Computed values

According to DFT-LDA, Ge2Sc (space group Cmcm, no. 63) (compare: mixture) has a volume V calculated within the local density approximation (LDA) of 17.24 Å3/atom and a LDA-calculated formation enthalpy ΔHf at 0 K of -0.680 eV atom⁻¹.
According to DFT (r2SCAN), Cu2MgSiSe4 (space group I-42m) has a bulk modulus B of 67 GPa.
At the hybrid DFT (HSE06) level, HfLiNO (space group I4_1md, no. 109) shows a calculated band gap Eg of 3.75 eV.
At the RPBE level, CoMn3Si4 (space group R3, no. 146) (compare: elements) shows a RPBE equilibrium volume of 11.55 Å3/atom, a RPBE enthalpy of formation ΔHf at 0 K of -0.433 eV atom⁻¹ and a maximum atomic moment m_max at the RPBE level of 0.71 Bohr magnetons.